Computed values

crystal	space group	system	functional	remark	result
Zr3TiN4	I4/mmm	(100) surface, 6.7 Å film	r²SCAN+SOC	doubtful	average DOS within approximately ±0.2 eV of the Fermi level 0.391 states/eV per atom
SrCuGaN	P4/nmm, no. 129	-	DFT-LDA	doubtful	average DOS within approximately ±0.2 eV of the Fermi level 0.273 states/eV per atom
CaAg₂AlS₄	I4̄2m, no. 121	neutral aluminum vacancy defect (VAl), relative to the pure elements, supercell of 32 atoms	PET-OMAD-S (machine-learned potential)	-	defect formation enthalpy ΔHf 4.92 eV
BaMgZn₂Ga₂	P3̄m1, no. 164	-	SevenNet-0 (machine-learned potential)	-	volume 23.1 Å³ per atom
Ge₂Sb₂Se₅	P3̄m1, no. 164	2D slab, 1-layer	r2SCAN meta-GGA	-	calculated bandgap energy 0.74 eV
GaAlAsSb(010) surface	Cm, no. 8	thickness t = 8.0 Å	DFT-LDA	doubtful: it includes the strain energy of another functional's geometry	surface energy γ 0.60 J/m2
Mg2GePbP4	I-4	-	HSE06 hybrid DFT	-	volume 24.0 Å³ per atom
Mo₂SSe₂Te	P6̄m2, no. 187	neutral antisite molybdenum on the selenium sublattice (MoSe) (site 1 of 2), relative to the pure elements, supercell of 36 atoms	r2SCAN meta-GGA	doubtful: it includes the strain energy of another functional's geometry	defect formation enthalpy ΔHf 4.57 eV
ordered Sn₀.₃₇₅Si₀.₁₂₅Ge₀.₅	Amm2, no. 38	neutral germanium vacancy defect (VGe) (site 3 of 3), relative to the pure elements, supercell of 32 atoms	SevenNet-0 (machine-learned potential)	-	defect formation enthalpy ΔHf 0.81 eV
HfTiSnS₆	Cm, no. 8	neutral fluorine interstitial defect (Fᵢ), relative to the pure elements, supercell of 27 atoms	rev-vdW-DF2	doubtful: it includes the strain energy of another functional's geometry	defect formation enthalpy ΔHf -2.09 eV
TiNb₂Mo₅	I4/mmm, no. 139	-	r²SCAN+SOC	-	average DOS within approximately ±0.4 eV of the Fermi level 0.781 states/eV per atom
PdAuAl₄(101) surface	P4/mmm, no. 123	thickness t = 3.4 Å	DFT (PBEsol)	doubtful	electron work function 4.24 eV